{"compound": "FeCo2Pt5", "space_group": "Imma", "method": "SOGGA", "remark": "doubtful: it includes the strain energy of another functional's geometry", "formation enthalpy [eV per atom]": -0.09}